First-principles data

## monoclinic Ni2VTe3 (No. 11), sheet, 1 layer
PBEsol+DMFT results
computed energy gap: 0.00 eV

## Y2InP (R-3m)
HISS results
computed energy gap: 0.00 eV